First-principles data

HSE06@PBE run on CdZnCl4, sheet finished: electron affinity χ = 3.52 eV
GGA-PBEsol run on monoclinic Ta6C5 (C2/m, monoclinic) finished: electronic DOS in a window of about ±0.4 eV centered on the Fermi energy = 0.317 states/eV per atom
GGA-PBEsol run on rutile HfO2 (P42/mnm), started as Imma finished: total-energy difference E − E_Pa-3 = -104.2 meV atom⁻¹
RPBE run on tetragonal SnTiBa2O6 (P4/mmm, tetragonal) (remark: doubtful: it includes the strain energy of another functional's geometry) finished: formation energy = -2.41 eV/atom